Simulation summary

DFT-PBE gives the (001) Sc₅N₄P surface [I4/m, #87] (7.1 Å thin film) a specific surface energy of 0.70 J m-2. DFT-PBEsol predicts that the (010) PdNiSi₂ surface [Pmc2₁, #26] (5.8 Å thin film) has a specific surface energy of 2.02 J m-2. r2SCAN+D3(BJ) predicts that the (110) rock-salt lanthanum monoselenide surface (17.0 Å thin film) has a specific surface energy of 1.17 J m-2. r2SCAN+D3(BJ) gives the (010) monoclinic KO₃Cl surface [P2₁/m, #11] (11.2 Å thin film) (remark: doubtful: it includes the strain energy of another functional's geometry) a specific surface energy of 0.31 J m-2. DFT (LDA) predicts that the (111) Ag₃Pt surface [Pm3̄m, #221] (6.9 Å thin film) has a specific surface energy of 1.49 J m-2. PET-MAD-S 1.6 (machine-learned potential) predicts that a (110)-oriented surface of tungsten diarsenide (WAs₂) [C2/m, #12] (9.3 Å thin film) has a specific surface energy of 1.22 J m-2. DFT-r2SCAN predicts that the (112̄0) ordered In₀.₈Ga₀.₂P surface [R3m, #160] (6.2 Å thin film) (remark: doubtful: it includes the strain energy of another functional's geometry) has a specific surface energy of 0.76 J m-2. DFT-PBE predicts that a (110)-oriented surface of hawleyite (cadmium(II) sulfide) (18.7 Å thin film) has a specific surface energy of 0.36 J m-2. PET-MAD-S 1.6 (machine-learned potential) gives the (110) Nb₂Mo₃ surface [I4/mmm, #139] (6.7 Å thin film) a specific surface energy of 2.67 J m-2. BLYP gives the (010) ordered Zr₀.₅Ti₀.₅Si surface [P2₁/m, #11] (7.4 Å thin film) (remark: doubtful: it includes the strain energy of another functional's geometry) a specific surface energy of 1.34 J m-2. MACE-MPA-0 (machine-learned potential) predicts that the (100) In₃NAs₂ surface [Imm2, #44] (4.0 Å thin film) has a specific surface energy of 0.37 J m-2. SevenNet-0 (machine-learned potential) predicts that the (100) ordered PtGe₀.₅Si₀.₅ surface [Pmn2₁, #31] (7.3 Å thin film) has a specific surface energy of 0.87 J m-2. BLYP gives the (010) ordered Sn₀.₅Ge₀.₅O₂ surface [Cmmm, #65] (9.8 Å thin film) (remark: doubtful: it includes the strain energy of another functional's geometry) a specific surface energy of 0.79 J m-2. DFT-PBEsol gives the (110) surface of B2 YRh [Pm-3m] (4.8 Å film) a specific surface energy of 1.28 J m-2. DFT-PBE gives the (110) NaCl-type lithium iodide surface (12.8 Å thin film) a specific surface energy of 0.15 J m-2. DFT-r2SCAN predicts that the (11-20) surface of AlTaCSi [R3m] (7.6 Å film) (remark: doubtful: it includes the strain energy of another functional's geometry) has a specific surface energy of 1.79 J m-2. PET-MAD-S 1.6 (machine-learned potential) predicts that the (112̄0) Al₄P₂AsSb surface [R3m, #160] (8.1 Å thin film) has a specific surface energy of 0.74 J m-2. revPBE+D3(BJ) gives the (110) surface of chalcopyrite MgSiAs2 [I-42d] (6.3 Å film) (remark: doubtful: it includes the strain energy of another functional's geometry) a specific surface energy of 0.99 J m-2. PET-OMat-S (machine-learned potential) predicts that a (001)-oriented surface of titanium (Ti) [Fm3̄m, #225] (8.2 Å thin film) has a specific surface energy of 1.36 J m-2. Experimentally, Ti (P63/mmc) has a mean surface energy of 1.7 J/m². PET-OMAD-S (machine-learned potential) gives the (110) GeAlAsSe surface [P4/mmm, #123] (10.9 Å thin film) a specific surface energy of 0.29 J m-2. LAK predicts that the (110) ordered Sr₀.₅Ca₀.₅Te surface [P4/mmm, #123] (16.2 Å thin film) (remark: doubtful: it includes the strain energy of another functional's geometry) has a specific surface energy of 0.32 J m-2. DFT-PBEsol gives the (0001) hexagonal trisodium antimonide surface [P6₃/mmc, #194] (4.7 Å thin film) a specific surface energy of 0.30 J m-2. DFT-PBE gives the (0001) β-trisilicon tetranitride surface [P6₃/m, #176] (4.4 Å thin film) (remark: doubtful: it includes the strain energy of another functional's geometry) a specific surface energy of 2.79 J m-2. Measurements on Si3N4 (phase not stated) find a mean surface energy of 1.8 J/m² (clean powder surface). MACE-MPA-0+D3(BJ) (machine-learned potential) gives the (11-20) surface of In3Ga2P2As3 [R3m] (6.3 Å film) a specific surface energy of 0.71 J m-2.